First-principles data

crystal & symmetry & system & theory & remark & substitution energy E$_{sub}$ [eV] \\
\hline
hexagonal Ba$_{4}$Nb$_{2}$O$_{9}$ & P6$_{3}$/m & Sn on the Nb site (SnNb), 1 in 4 & HSE06 & doubtful: it includes the strain energy of another functional's geometry & 7.61 \\
B2 IrAl & - & Ni on the Ir site (NiIr), 1 in 16 & r²SCAN & doubtful & 0.86 \\
cubic MgZrIrCo & F$\bar{4}$3m & Ni on the Co site (NiCo), 1 in 8 & r²SCAN & doubtful: the cells may be in different spin or electronic states, so their differences needn't come from the stated change & -1.45 \\
tetragonal BeCN$_{2}$ & I$\bar{4}$2d & Zn on the Be site (ZnBe), 1 in 12 & r2SCAN+rVV10 & - & 1.69 \\
hexagonal PtAg$_{3}$ & P$\bar{6}$m2 & Ni on the Pt site (NiPt), 1 in 9 & PBEsol & - & 0.67 \\
cubic CePt$_{2}$ & Fd$\bar{3}$m & Ni on the Pt site (NiPt), 1 in 16 & PET-OMat-S (machine-learned potential) & - & 0.87 \\
hexagonal LaZnSi & P6$_{3}$/mmc & Ge on the Si site (GeSi), 1 in 12 & HSE06 & doubtful: it includes the strain energy of another functional's geometry & -0.24 \\
orthorhombic Ag$_{2}$GeSSe$_{2}$ & Cmc2$_{1}$ & Sb on the Ge site (SbGe), 1 in 6 & LDA & doubtful: it includes the strain energy of another functional's geometry & 0.56 \\
orthorhombic HgS & Pmn2$_{1}$ & Cd on the Hg site (CdHg) (4-fold site), 1 in 12 & PET-MAD-S 1.6+D3(BJ) (machine-learned potential) & - & -1.05 \\
hexagonal La$_{5}$Si$_{3}$O & P6$_{3}$/mcm & B on the O site (BO), 1 in 4 & PBEsol & - & 7.05 \\
SnPt3Se8 & P-3m1 & In substituting for Pt (site 1 of 2), 1 in 9 & optB88-vdW & doubtful: it includes the strain energy of another functional's geometry & -0.08 \\
hexagonal SrZn$_{2}$ & P6/mmm & Ga on the Zn site (GaZn), 1 in 24 & PET-OMat-S (machine-learned potential) & - & -0.26 \\